Calculated properties

DFT-r2SCAN predicts that a (0001)-oriented surface of C40 vanadium disilicide (4.2 Å slab) has a DOS within ~0.2 eV of EF of 0.728 states/eV per atom.